{"compound": "film of Ir(111) on N-terminated tungsten carbide-structured TaN(0001)", "method": "r2SCAN+rVV10", "remark": "this method failed its lab check", "work of separation (WoS) [J m⁻²]": 2.85, "work of adhesion W_ad (at most 2γ_metal) [J m⁻²]": 2.85, "Young–Dupré contact angle [°]": 91}
{"compound": "CuAl(001) deposited on cubic CdS(110)", "method": "r2SCAN+rVV10 with HSE06 band edges", "remark": "this method failed a lab check: a barrier's change between two metals on one substrate", "n-type barrier height [eV]": 0.09, "p-type barrier height [eV]": 2.03}